* Mo₃Hf₃C₂N₄ (P3m1, No. 156): optB86b-vdW volume 11 Å³ per atom
* lanthanum yttrium niobium oxide (LaYNb₂O₈) (C2, No. 5): HSE06@PBE calculated smallest direct gap 5.765 eV
* Ti-Ag-Al compound TiAgAl₂ (P4/mmm, No. 123): EAM (force field) (remark: doubtful: it relaxed to a cell whose proportions differ from the given one's by over 8%) volume 17 Å³ per atom
* W-V compound WV₂ (Fd3̄m, No. 227): PET-OMAD-S (machine-learned potential) energy of formation 0.0 eV per atom
* Ca2Mn5Co12 (R-3m): DFT-PBE volume 13 Å³ per atom
* vaterite CaCO₃ (Ama2 model), P = 10 GPa: HSE06@PBE calculated smallest direct gap 7.122 eV
* Sr2ZnMoO6 (Fm-3m): DFT-PBEsol energy of formation -2.4 eV per atom
* TiSe2, sheet: PW91 density of states within about 0.2 eV of the Fermi level 0.273 states/eV per atom
* AgKBrI (R3m, No. 160), P = 1.5 GPa: DFT-PBEsol mean electron mass 0.26 electron masses
* ordered Mg₀.₅Cd₀.₅I₂, 2D form: DFT-PBEsol (remark: without LO-TO splitting) top optical phonon 247 cm⁻¹
* Ir-Co compound IrCo₆ (Cmcm, No. 63): DFT (LDA) net moment 1.3 μB per atom
* ordered MgGe₀.₅Si₀.₅O₃ (R3, No. 146), shear strain of +1.5% between the [112̄0] and [0001] directions: rigid-ion Morse (force field) energy relative to the unstrained cell 0.433 meV/atom, shear stress 0.965 GPa